| crystal | space group | system | functional | remark | result |
|---|---|---|---|---|---|
| NiHfAs2 | - | (100)-oriented slab, slab thickness of about 10 Å, indexed in the ordered cell, As atoms nearest the surface replaced with P | HSE06 | - | theoretical band gap 0.0 eV |
| NbMo3 | Immm, orthorhombic | - | HSE06 | - | formation energy -0.1 eV per atom |
| Hf3TiMo8 | P-4m2, tetragonal | - | PBEsol | - | theoretical band gap 0.0 eV |
| Si7C5 | Pm, monoclinic | - | TM | - | density of states within about 0.4 eV of the Fermi level 0.162 states/eV per atom |
| ZrCr2Al4 | I4/mmm, tetragonal | - | SevenNet-l3i5 (machine-learned potential) | without LO-TO splitting | highest zone-center phonon frequency 445 cm⁻¹ |
| CaB4O7 | Pmn2_1, orthorhombic | Sb(Ca) defect, on 1 of 4 sublattice sites | AK13 | - | net spin moment of the cell 1 μB; largest spin moment on one atom 0.472 μB |
| TiV3B4 | Cm, monoclinic | - | r2SCAN | - | theoretical band gap 0.0 eV |
| Pd2SnSe3 | P-3m1 | - | PBEsol | - | bulk modulus 67 GPa |
| Sc6O3N2 | C2/m, monoclinic | - | r2SCAN | - | formation energy -2.6 eV per atom |
| Eu2GeAs2 | Cmc2_1, orthorhombic | - | PBEsol | - | density 7.277 g/cm³; mean distance to the nearest neighbour 2.713 Å; lattice constant a 4.041 Å; lattice constant b 18.98 Å; lattice constant c 6.264 Å; mean distance from Eu to its 6 nearest neighbours 3.059 Å |
| Ca2GaAl2 | C2/m, monoclinic | neutral Vac(Al) defect (4-fold site), 30-atom simulation cell, with respect to the elemental phases | SevenNet-0 (machine-learned potential) | - | formation energy 0.8 eV |
| MgNi2Ga | - | (110)-oriented slab, ca. 8 Å thick, outermost gallium exchanged for indium | PBEsol | - | mean distance to the nearest neighbour 2.466 Å; height between the outermost atoms 7.190 Å; distance from a replaced site to the nearest atom of the rest of the film 2.549 Å |
| TiNbWAl | P4mm | - | r2SCAN+D3(BJ)-ATM | - | formation energy -0.3 eV per atom |
| BaSrScTiO6 | F-43m, cubic | - | MACE-MPA-0 (machine-learned potential) | - | volume 14 Å³ per atom |
| KGeCl3 | P-1 | neutral Ge interstitial, 30-atom cell, from the pure elements | r2SCAN+D3(BJ)-ATM | doubtful: it includes the strain energy of another functional's geometry | formation energy 2.0 eV |
| Pb3CdS4 | Pm-3m, cubic | - | PET-MAD-S 1.6 (machine-learned potential) | - | shear modulus (Hill average) 29.45 GPa; Young's modulus (Hill average) 75.97 GPa; elastic constant C11 131.0 GPa; elastic constant C12 24.91 GPa; elastic constant C44 19.43 GPa; highest zone-centre vibration of the computed cell 134.8 cm⁻¹ |
| Cu3Sn | P6_3/mmc, hexagonal | - | PBEsol | - | density of states within about 0.4 eV of the Fermi level 0.259 states/eV per atom |
| CaSn2 | - | (10-10)-oriented slab, ca. 12 Å thick, outermost tin exchanged for lead | r2SCAN | - | density of states within about 0.2 eV of the Fermi level 0.353 states/eV per atom |
| (110)-oriented TaRu5Si4 surface | P4/mmm, tetragonal | 8.2 Å thick film | HISS | - | density of states within about 0.2 eV of the Fermi level 0.246 states/eV per atom |
| Nb2Co3Al | P6_3/mmc, hexagonal | - | LDA | - | theoretical band gap 0.0 eV |
| BaZnAl3 | - | (100)-oriented slab, ca. 13 Å thick, outermost zinc exchanged for cadmium | HISS | - | theoretical band gap 0.0 eV |
| (110)-oriented Ca2YAg surface | P4mm, tetragonal | 10.3 Å thick film | MACE-MPA-0 (machine-learned potential) | - | surface energy 0.5 J/m² |
| Cs2PbPdCl6 | Fm-3m, cubic | neutral O(i) defect, calculated in a cell of 40 atoms | HISS | doubtful: the cells may be in different spin or electronic states, so their differences needn't come from the stated change | density of states within about 0.4 eV of the Fermi level 0.111 states/eV per atom |
| Mo3B2 | P4/mbm | Ge substituting for Mo (6-fold site), 8.33% Ge | r2SCAN | - | lattice constant a 6.025 Å; lattice constant c 3.158 Å; mean distance from the doped site to its 6 nearest neighbours 2.451 Å; change in volume per atom 0.823 % |